First-principles data

MgAlInSiO$_{6}$ [R3] by DFT (PBEsol) → formation energy -2.58 eV atom⁻¹
Fe-Co-Pt-Ni compound FeCo$_{2}$Pt$_{4}$Ni [P2/m] by N12 (remark: doubtful: it includes the strain energy of another functional's geometry) → formation energy -0.11 eV atom⁻¹
Mg2Ni3Si [R-3m] by PET-OMat-S (machine-learned potential) → formation energy -0.46 eV atom⁻¹
In2GaAlO6 [Cm] by DFT (r2SCAN) → formation energy -2.15 eV atom⁻¹
Mg2ZrRh4Ge [P4/mmm] by SOGGA → formation energy -0.70 eV atom⁻¹
Sc4AsS3 [I4/mmm] by DFT (r2SCAN) → formation energy -2.00 eV atom⁻¹
Y2ZrIr3 [P4/mmm] by DFT (PBEsol) → formation energy -0.79 eV atom⁻¹
Pb2P2O5 [Immm] by DFT (PBEsol) → formation energy -1.08 eV atom⁻¹